Computed values

Calculations on one impact of a neutral 25 eV Xe atom on pristine Cu(111) (incident along the normal, aimed at a point 0.1 Å from the highest Cu atom, on a line that passes 0.10 Å from Cu at the top and 1.36 Å from Cu 2.1 Å below the top, slab at 0 K, depths below the host's highest atom, negative above it) with r²SCAN molecular dynamics (remark: one trajectory, not a mean) yield an instantaneous depth of the bombarding particle 1.3 fs into the trajectory of -4.37 Å, an instantaneous depth of the bombarding particle 11.6 fs into the trajectory of -3.75 Å, an instantaneous depth of the bombarding particle 22.3 fs into the trajectory of -3.10 Å, an instantaneous depth of the bombarding particle 33 fs into the trajectory of -2.45 Å, an instantaneous depth of the bombarding particle 44.2 fs into the trajectory of -1.81 Å and an instantaneous depth of the bombarding particle 49.4 fs into the trajectory of -1.56 Å.